SiO2 on (001) silicon, Si atom (bonded to 3 O at 1.58 to 1.59 Å and 1 F at 1.68 Å; bonded to the added F; 1.4 Å into the amorphous SiO2 from the interface) at a regular Si-Si bond with added F (charge +1; 0.2 Å into the amorphous SiO2 from the interface) in a stack
functional: r²SCAN ΔSCF on HSE06 geometries
remark: atoms' shifts narrowly missed their lab check; one small model of the interface; the frozen core made Si's shifts 12% too large in test molecules; includes this model's interface dipole
Si 2p core-level binding-energy shift ΔEB from the average peak position inside the pristine silicon: 5.57 eV

nitrided SiO2 on the (0001) and (000-1) faces of 4H-SiC, Si atom (bonded to 1 H at 1.80 Å and 3 C at 1.81 Å; bonded to the added H; 3.8 Å into the 4H-SiC from the interface at the Si face (0001) of 4H-SiC) at interstitial H (charge +1; 2.0 Å into the 4H-SiC from the interface at the Si face (0001) of 4H-SiC) in a stack
functional: HSE06 ΔSCF
remark: atoms' shifts narrowly missed their lab check; one small model of the interface; the frozen core made Si's shifts 12% too large in test molecules
Si 2p core-level shift (CLS) referenced to the same atom in the defect-free cell: 1.23 eV

Al0.25Ga0.75N with Si3N4 films on its polar faces, Si atom (bonded to 2 N at 1.81 to 1.85 Å and 2 Si at 2.25 to 2.32 Å; 1.1 Å from the defect's centre; 3.7 Å into the amorphous Si3N4 from the interface at the N face (000-1) of Al0.25Ga0.75N) at an N vacancy (charge -1; 3.7 Å into the amorphous Si3N4 from the interface at the N face (000-1) of Al0.25Ga0.75N) in a stack
functional: HSE06 ΔSCF
remark: atoms' shifts narrowly missed their lab check; one small model of the interface; the frozen core made Si's shifts 12% too large in test molecules
Si 2p core-level shift (CLS) referenced to the same atom in the defect-free cell: -1.72 eV